First-principles data

Formula & Space group & Method & Result \\
\hline
CrOF$_2$ & No. 15 & HSE06 & maximum spin magnetic moment on a single atom 2.325 μB \\
CsNaCd$_2$Sb$_2$ & No. 164 & PBEsol & single-crystal elastic constant C33 29.38 GPa; single-crystal elastic constant C44 13.69 GPa; Hill-averaged Poisson ratio 0.252; longitudinal sound velocity v$_l$ (polycrystalline) 2.951 km s⁻¹; shear sound speed (polycrystalline) 1.698 km s⁻¹; Debye temperature Θ$_D$ from the average sound velocity 177.8 K \\
C$_{18}$H$_{10}$Cl$_2$N$_2$ & No. 14 & rev-vdW-DF2 & calculated electronic band gap 2.1 eV \\
CuAu-ordered InGaSb$_2$ & No. 115 & r2SCAN & density ρ 5.553 g cm⁻³; average nearest-neighbor distance 2.719 Å; unit-cell parameter a 4.482 Å; length of lattice vector c 6.373 Å; shortest Ga–X distance (X any atom) 2.688 Å \\